Within PBEsol on HSE06 geometries, the model's 8 O atoms bonded to two In, one Ga and one Zn in the amorphous In3GaZn2O8 in a stack of a-HfO$_{2}$/a-In$_{3}$GaZn$_{2}$O$_{8}$ stack (remark: atoms' shifts narrowly missed their lab check; one small model of the interface) is found to have a site-averaged O 1s XPS binding energy shift from the mean peak position inside the amorphous In$_{3}$GaZn$_{2}$O$_{8}$ (initial-state approximation) of 0.07 eV, a minimum O 1s binding energy shift without final-state screening, measured from the average line inside the amorphous In$_{3}$GaZn$_{2}$O$_{8}$ of -0.46 eV and an upper end of the range of initial-state O 1s binding-energy shifts from the average line inside the a-In$_{3}$GaZn$_{2}$O$_{8}$ of 0.66 eV.
The 13 O atoms (those within 4 Å of the defect) at an O vacancy holding one H (charge -1; as H on metal; the missing O was bonded to 2 Ga and 1 Zn; nearest metals Ga at 1.8 Å, Zn at 1.9 Å, Ga at 2.7 Å, Ga at 3.1 Å and Ga at 3.4 Å) in amorphous In-Ga-Zn oxide (In:Ga:Zn = 1:1:4) was studied in r²SCAN (remark: not checked against measurements; a learned potential made the glass; it may ionize in a larger cell; metals trap two of the electrons, and in HSE06 such forms are almost never as stable as charge +1; without the cell's charged background, about 0.2 eV higher per unit of positive charge), where its mean initial-state ΔE$_{B}$(O 1s) relative to the same atoms with no defect equals -0.09 eV.
The 10 non-hydroxyl O atoms (those within 4 Å of the defect) at interstitial H (charge -1; as a hydroxyl; nearest metals Zn at 2.5 Å, In at 2.7 Å, In at 2.7 Å, Zn at 3.1 Å and In at 3.3 Å) in amorphous InGaZnO4 of low density (5.24 g/cm³) was studied in r²SCAN (remark: not checked against measurements; a learned potential made the glass; it may ionize in a larger cell; metals trap two of the electrons, and in HSE06 such forms are almost never as stable as charge +1; includes a lasting rearrangement of the glass; without the cell's charged background, about 0.2 eV higher per unit of positive charge), where its mean initial-state ΔE$_{B}$(O 1s) relative to the same atoms with no defect equals -0.09 eV.
Within r²SCAN, the 13 non-hydroxyl O atoms (those within 4 Å of the defect) at interstitial H (charge +1; as a hydroxyl; nearest metals Ga at 2.3 Å, Ga at 2.5 Å, Zn at 2.6 Å, In at 2.7 Å and Zn at 3.2 Å) in amorphous oxide with a metal composition of In:Ga:Zn = 2:2:1 (remark: not checked against measurements; a learned potential made the glass; without the cell's charged background, about 0.2 eV higher per unit of positive charge) is found to have a mean initial-state ΔE$_{B}$(O 1s) relative to the same atoms with no defect of 0.14 eV.
The 11 O atoms (those within 4 Å of the defect) at an O vacancy (charge 0; the missing O was bonded to 1 In and 2 Ga; nearest metals Ga at 1.6 Å, Ga at 1.6 Å, In at 2.1 Å, Zn at 3.2 Å and In at 3.2 Å) in amorphous In-Ga-Zn oxide (In:Ga:Zn = 2:1:1) was studied in r²SCAN (remark: not checked against measurements; a learned potential made the glass), where its mean initial-state ΔE$_{B}$(O 1s) relative to the same atoms with no defect equals 0.01 eV.
The 13 non-hydroxyl O atoms (those within 4 Å of the defect) at interstitial H (charge -1; as a hydroxyl; nearest metals Ga at 2.4 Å, Ga at 2.4 Å, Ga at 2.8 Å, Ga at 3.0 Å and Ga at 3.3 Å) in Ga$_{2}$O$_{3}$ (amorphous) was studied in r²SCAN (remark: not checked against measurements; a learned potential made the glass; metals trap two of the electrons, and in HSE06 such forms are almost never as stable as charge +1; includes a lasting rearrangement of the glass; without the cell's charged background, about 0.2 eV higher per unit of positive charge), where its mean initial-state ΔE$_{B}$(O 1s) relative to the same atoms with no defect equals -0.10 eV.
Within r²SCAN, the 12 O atoms (those within 4 Å of the defect) at an O vacancy holding one H (charge +1; as H on metal; the missing O was bonded to 1 In, 1 Ga and 2 Zn; nearest metals Zn at 2.0 Å, Zn at 2.0 Å, In at 2.2 Å, Ga at 2.5 Å and Zn at 3.4 Å) in amorphous In-Ga-Zn oxide (In:Ga:Zn = 1:1:2) (remark: not checked against measurements; a learned potential made the glass; without the cell's charged background, about 0.2 eV higher per unit of positive charge) is found to have a mean initial-state ΔE$_{B}$(O 1s) relative to the same atoms with no defect of 0.20 eV.
The 13 O atoms (those within 4 Å of the defect) at an O vacancy (charge 0; the missing O was bonded to 2 In, 1 Ga and 1 Zn; nearest metals In at 1.8 Å, In at 1.9 Å, Ga at 2.2 Å, Zn at 2.5 Å and Ga at 3.6 Å) in amorphous oxide with a metal composition of In:Ga:Zn = 1:3:2 was studied in r²SCAN (remark: not checked against measurements; a learned potential made the glass), where its mean initial-state ΔE$_{B}$(O 1s) relative to the same atoms with no defect equals 0.00 eV.
The 13 non-hydroxyl O atoms (those within 4 Å of the defect) at interstitial H (charge +1; as a hydroxyl; nearest metals Ga at 2.5 Å, Ga at 2.5 Å, Zn at 2.5 Å, Zn at 2.5 Å and Ga at 2.6 Å) in amorphous ternary oxide containing gallium and zinc in a mole ratio of 5 to 1 was studied in r²SCAN (remark: not checked against measurements; a learned potential made the glass; includes a lasting rearrangement of the glass; without the cell's charged background, about 0.2 eV higher per unit of positive charge), where its mean initial-state ΔE$_{B}$(O 1s) relative to the same atoms with no defect equals -0.13 eV.
Within r²SCAN, the 12 non-hydroxyl O atoms (those within 4 Å of the defect) at interstitial H (charge -1; as a hydroxyl; nearest metals Zn at 2.4 Å, Zn at 2.5 Å, Zn at 2.6 Å, Zn at 2.6 Å and Zn at 2.7 Å) in amorphous ternary oxide containing indium and zinc in a mole ratio of 1 to 3 (remark: not checked against measurements; a learned potential made the glass; it may ionize in a larger cell; metals trap two of the electrons, and in HSE06 such forms are almost never as stable as charge +1; without the cell's charged background, about 0.2 eV higher per unit of positive charge) is found to have a mean initial-state ΔE$_{B}$(O 1s) relative to the same atoms with no defect of -0.07 eV.
Within r²SCAN, the 14 O atoms (those within 4 Å of the defect) at an O vacancy holding one H (charge -1; as H on metal; the missing O was bonded to 1 In and 3 Ga; nearest metals In at 2.0 Å, Ga at 2.1 Å, Ga at 2.2 Å, Ga at 2.4 Å and Ga at 3.2 Å) in amorphous ternary oxide containing indium and gallium in a mole ratio of 1 to 2 (remark: not checked against measurements; a learned potential made the glass; metals trap two of the electrons, and in HSE06 such forms are almost never as stable as charge +1; without the cell's charged background, about 0.2 eV higher per unit of positive charge) is found to have a mean initial-state ΔE$_{B}$(O 1s) relative to the same atoms with no defect of -0.01 eV.
Within r²SCAN, the 11 O atoms (those within 4 Å of the defect) at an O vacancy (charge +2; the missing O was bonded to 2 In and 1 Ga; nearest metals In at 2.5 Å, In at 2.6 Å, Ga at 2.9 Å, Ga at 3.1 Å and In at 3.5 Å) in amorphous In-Ga oxide (In:Ga = 3:1) (remark: not checked against measurements; a learned potential made the glass; without the cell's charged background, about 0.2 eV higher per unit of positive charge) is found to have a mean initial-state ΔE$_{B}$(O 1s) relative to the same atoms with no defect of 0.03 eV.
Within r²SCAN, the 12 O atoms (those within 4 Å of the defect) at an O vacancy (charge 0; the missing O was bonded to 2 In, 1 Ga and 1 Zn; nearest metals In at 1.4 Å, Ga at 1.7 Å, Zn at 2.5 Å, In at 2.5 Å and In at 3.7 Å) in amorphous In-Ga-Zn oxide (In:Ga:Zn = 3:1:1) (remark: not checked against measurements; a learned potential made the glass) is found to have a mean initial-state ΔE$_{B}$(O 1s) relative to the same atoms with no defect of 0.10 eV.
The 11 O atoms (those within 4 Å of the defect) at an O vacancy holding one H (charge -1; as H on metal; the missing O was bonded to 2 In and 2 Zn; nearest metals In at 2.1 Å, Zn at 2.2 Å, Zn at 2.3 Å, In at 2.4 Å and In at 2.8 Å) in amorphous oxide with a metal composition of In:Ga:Zn = 4:2:3 was studied in r²SCAN (remark: not checked against measurements; a learned potential made the glass; it may ionize in a larger cell; metals trap two of the electrons, and in HSE06 such forms are almost never as stable as charge +1; without the cell's charged background, about 0.2 eV higher per unit of positive charge), where its mean initial-state ΔE$_{B}$(O 1s) relative to the same atoms with no defect equals 0.05 eV.
The 10 non-hydroxyl O atoms (those within 4 Å of the defect) at interstitial H (charge -1; as a hydroxyl; nearest metals Zn at 2.3 Å, Zn at 2.4 Å, Zn at 2.8 Å, Zn at 2.8 Å and In at 2.8 Å) in amorphous oxide with a metal composition of In:Ga:Zn = 5:1:6 was studied in r²SCAN (remark: not checked against measurements; a learned potential made the glass; it may ionize in a larger cell; metals trap two of the electrons, and in HSE06 such forms are almost never as stable as charge +1; includes a lasting rearrangement of the glass; without the cell's charged background, about 0.2 eV higher per unit of positive charge), where its mean initial-state ΔE$_{B}$(O 1s) relative to the same atoms with no defect equals 0.02 eV.
The 12 non-hydroxyl O atoms (those within 4 Å of the defect) at interstitial H (charge +1; as a hydroxyl; nearest metals Zn at 2.4 Å, Zn at 2.6 Å, Zn at 2.6 Å, Zn at 3.0 Å and Ga at 3.0 Å) in amorphous ternary oxide containing gallium and zinc in a mole ratio of 1 to 5 was studied in r²SCAN (remark: not checked against measurements; a learned potential made the glass; without the cell's charged background, about 0.2 eV higher per unit of positive charge), where its mean initial-state ΔE$_{B}$(O 1s) relative to the same atoms with no defect equals 0.16 eV.
Within r²SCAN, the 12 non-hydroxyl O atoms (those within 4 Å of the defect) at interstitial H (charge -1; as a hydroxyl; nearest metals In at 2.6 Å, Ga at 2.7 Å, In at 2.7 Å, In at 2.7 Å and In at 2.8 Å) in amorphous In-Ga-Zn oxide (In:Ga:Zn = 10:1:1) (remark: not checked against measurements; a learned potential made the glass; it may ionize in a larger cell; metals trap two of the electrons, and in HSE06 such forms are almost never as stable as charge +1; without the cell's charged background, about 0.2 eV higher per unit of positive charge) is found to have a mean initial-state ΔE$_{B}$(O 1s) relative to the same atoms with no defect of 0.07 eV.
The 11 non-hydroxyl O atoms (those within 4 Å of the defect) at interstitial H (charge -1; as a hydroxyl; nearest metals Zn at 2.4 Å, Zn at 2.6 Å, In at 2.7 Å, In at 2.7 Å and Zn at 2.8 Å) in amorphous In-Ga-Zn oxide (In:Ga:Zn = 2:1:3) was studied in r²SCAN (remark: not checked against measurements; a learned potential made the glass; it may ionize in a larger cell; metals trap two of the electrons, and in HSE06 such forms are almost never as stable as charge +1; includes a lasting rearrangement of the glass; without the cell's charged background, about 0.2 eV higher per unit of positive charge), where its mean initial-state ΔE$_{B}$(O 1s) relative to the same atoms with no defect equals -0.21 eV.